First-principles data

| formula | space group | theory | remark | me* [m₀] |
|---|---|---|---|---|
| orthorhombic Cs4CuBr3 | Cmmm | BLYP+SOC | - | 0.64 |
| orthorhombic Mg4SSe2Te | Pmm2 | WC | - | 0.21 |
| monoclinic ScNbO4 (scandium niobate) | C2/m | LDA | - | 0.96 |
| Ga2Al5P4As3 | R3m | r2SCAN | - | 0.35 |
| monoclinic RbAg2AuS2 | C2/m | PBEsol | - | 0.42 |
| CaSnWO6 | P312 | r²SCAN+D3(BJ)-ATM | - | 0.78 |
| In2Ga2AlN5 | Imm2 | PBEsol | - | 0.11 |
| Y3Ag4InS8 | C2/m | r2SCAN | - | 0.32 |
| orthorhombic MgSiAs2 (magnesium silicon arsenide) | Pna21 | r2SCAN | - | 0.40 |
| triclinic SiGe3N4O2 | P1 | PBEsol | - | 0.37 |
| rhombohedral BaCaTi2O6 | R3 | AK13 | doubtful | 5.20 |
| tetragonal AuAlS2 | P42/m | TASK | - | 0.50 |
| K2MgCdSb2 | P-4m2 | WC | - | 0.12 |
| rhombohedral PbAs2Te4 | R-3m | r²SCAN+rVV10 | - | 0.12 |
| CuAgCdGeTe4 | I-4 | HSE06 | - | 0.07 |
| tetragonal AgZn2GaS4 | I-42m | vdW-DF3-opt2 | - | 0.15 |